DFT results

ωB97M-V//r²SCAN+rVV10 run on a-Si₃N₄ slab terminated by NH₂ (4.3 nm⁻²) and NH (4.3 nm⁻²), inhibitor layer of butylamine (bound by BuNH2 → C4H11N*), simulation cell cross-section 1.16 nm² (remark: r2SCAN+rVV10 missed its lab check on layers' densities and losses; one patch of a glass that a learned potential made; sensitive to the site; the slab has a lower form) finished: ΔE_rxn per added molecule, 0 → 0.9 nm⁻² = -0.93 eV
optB88-vdW on rev-vdW-DF2 geometries run on clean copper (111) surface, ordered monolayer of the alkyne C8H6 (R-C≡CH → RCC* + ½ H2, R = phenyl) (remark: not checked against measurements; a small difference, which magnifies errors) finished: reaction energy per additional molecule as coverage goes from 3.64 to 4.55 nm⁻² (negative if favourable) = -1.3 eV, reaction energy per additional molecule as coverage goes from 4.55 to 5.21 nm⁻² (negative if favourable) = -0.4 eV
optB88-vdW//r²SCAN+rVV10 run on bare Ru(0001), inhibitor layer of diethyl disulfide (bound by Et2S2 → 2 C2H5S*), 1.57 nm² cell (remark: r2SCAN+rVV10 missed its lab check on layers' densities and losses) finished: ΔE_rxn per added molecule, 0 → 0.6 nm⁻² = -4.76 eV, ΔE_rxn per added molecule, 0.6 → 1.3 nm⁻² = -4.50 eV, ΔE_rxn per added molecule, 1.3 → 1.9 nm⁻² = -4.41 eV, ΔE_rxn per added molecule, 1.9 → 2.5 nm⁻² = -3.74 eV, ΔE_rxn per added molecule, 2.5 → 3.2 nm⁻² = -2.03 eV
optB88-vdW on rev-vdW-DF2 geometries run on bare monoclinic HfO2(001), ordered monolayer of the phosphonic acid C10H6F17O3P (R-PO(OH)2 → RPO3H* + H*, R = 1H,1H,2H,2H-perfluorodecyl, H* on a surface anion) (remark: not checked against measurements; a small difference, which magnifies errors; at one density or more, protons moved, so the layer isn't quite the equation's product; at one density or more, includes a rearrangement of the surface; at one density or more, the reference surface relaxed to a lower form) finished: reaction energy per additional molecule as coverage goes from 1.90 to 2.53 nm⁻² (negative if favourable) = -4.0 eV
r²SCAN+rVV10 run on TiN(111) with a full monolayer of O at the next-layer N lattice sites and 1/3 ML H bonded to O, inhibitor layer of butylphosphonic acid (bound by BuPO3H2 → BuPO3H2*), simulation cell cross-section 1.62 nm² (remark: this method missed its lab check on layers' densities and losses) finished: ΔE_rxn per added molecule, 3.7 → 4.3 nm⁻² = -2.09 eV, ΔE_rxn per added molecule, 4.3 → 4.9 nm⁻² = -1.39 eV, ΔE_rxn per added molecule, 4.9 → 5.5 nm⁻² = -0.19 eV
r²SCAN+rVV10 run on disordered RuO2 layer on Ru(0001), with 3.8 OH per nm² (a model of ruthenium's native oxide), inhibitor layer of aniline (bound by aniline + OH* → C6H6N* + H2O), 1.57 nm² cell (remark: this method missed its lab check on layers' densities and losses; its electronic state is in doubt; one patch of a glass that a learned potential made; sensitive to the site) finished: ΔE_rxn per added molecule, 2.5 → 3.2 nm⁻² = -0.70 eV, ΔE_rxn per added molecule, 3.2 → 3.8 nm⁻² = -0.30 eV
optB88-vdW on rev-vdW-DF2 geometries run on bare W(110), ordered monolayer of the alkyne C6H10 (R-C≡CH → RCC* + ½ H2, R = butyl) (remark: not checked against measurements; a small difference, which magnifies errors) finished: reaction energy per additional molecule as coverage goes from 3.54 to 4.04 nm⁻² (negative if favourable) = -2.9 eV, reaction energy per additional molecule as coverage goes from 4.04 to 4.72 nm⁻² (negative if favourable) = -3.8 eV
ωB97M-V//r²SCAN+rVV10 run on methyl-terminated amorphous SiO₂ with residual OH (2.8 Si-CH₃ and 1.4 OH per nm²), a model of SiOCH, inhibitor layer of butyltrihydroxysilane (bound by Si(nBu)(OH)3 → SiC4H11O3* + H*, opening a bond of the surface), simulation cell cross-section 1.45 nm² (remark: r2SCAN+rVV10 missed its lab check on layers' densities and losses; one patch of a glass that a learned potential made; the slab may have a lower form) finished: ΔE_rxn per added molecule, 0 → 0.7 nm⁻² = -1.65 eV, ΔE_rxn per added molecule, 0.7 → 1.4 nm⁻² = -1.84 eV, ΔE_rxn per added molecule, 1.4 → 2.1 nm⁻² = -1.57 eV, ΔE_rxn per added molecule, 2.1 → 2.8 nm⁻² = -1.55 eV
BEEF-vdW on rev-vdW-DF2 geometries run on bare anatase TiO2(101), ordered monolayer of the thiol C4H10S (R-SH → RS* + H*, R = butyl, H* on a surface anion) (remark: not checked against measurements; a small difference, which magnifies errors; at one density or more, protons moved, so the layer isn't quite the equation's product) finished: reaction energy per additional molecule as coverage goes from 2.58 to 3.45 nm⁻² (negative if favourable) = -0.1 eV, reaction energy per additional molecule as coverage goes from 3.45 to 5.17 nm⁻² (negative if favourable) = -0.5 eV
optB88-vdW on rev-vdW-DF2 geometries run on clean molybdenum (110) surface, ordered monolayer of the thiol C6H6S (R-SH → RS* + ½ H2, R = phenyl) (remark: not checked against measurements; a small difference, which magnifies errors) finished: reaction energy per additional molecule as coverage goes from 3.58 to 4.09 nm⁻² (negative if favourable) = -2.2 eV, reaction energy per additional molecule as coverage goes from 4.09 to 4.77 nm⁻² (negative if favourable) = -3.2 eV
BEEF-vdW on rev-vdW-DF2 geometries run on hydroxylated α-Al₂O₃(0001) (15.3 bridging OH/nm²), ordered monolayer of the aminosilane C12H29NSi (O-H* + R-SiMe2(NMe2) → O-SiMe2R* + HNMe2, R = octyl) (remark: not checked against measurements; a small difference, which magnifies errors) finished: reaction energy per additional molecule as coverage goes from 2.04 to 2.56 nm⁻² (negative if favourable) = -0.2 eV, reaction energy per additional molecule as coverage goes from 2.56 to 3.41 nm⁻² (negative if favourable) = 3.8 eV
r²SCAN+rVV10 run on amorphous WO3 with 4.1 OH per nm² (a model of tungsten's native oxide), inhibitor layer of butylphosphonic acid (bound by BuPO3H2 + OH* → PC4H10O3* + H2O), 1.46 nm² cell (remark: this method missed its lab check on layers' densities and losses; one more molecule would fit; one patch of a glass that a learned potential made) finished: ΔE_rxn per added molecule, 0.7 → 1.4 nm⁻² = -1.08 eV, ΔE_rxn per added molecule, 1.4 → 2 nm⁻² = -0.55 eV
rev-vdW-DF2 run on uncoated Cu₂O(111) substrate, ordered monolayer of the amine C10H6F17N (R-NH2 → RNH2*, R = 1H,1H,2H,2H-perfluorodecyl) (remark: not checked against measurements; a non-stoichiometric surface may be more stable; a small difference, which magnifies errors; at one density or more, includes a rearrangement of the surface; at one density or more, the reference surface relaxed to a lower form) finished: reaction energy per additional molecule as coverage goes from 1.61 to 2.15 nm⁻² (negative if favourable) = -1.8 eV